First-principles data

PET-OMat-S (machine-learned potential) gives K2Ca2AsP in P-4m2 a volume of 32.4 A^3/atom. PBEsol gives Zr<sub>2</sub>CS in R3m, #160 a formation enthalpy of -1.48 eV atom⁻¹. HISS gives La<sub>2</sub>PtTe in R-3m, #166 a compression modulus of 62 GPa. N12-SX predicts that FrCsAgGaCl6 in F-43m (on the lattice of FrCsAgInCl6) has a calculated minimum vertical band gap of 2.353 eV.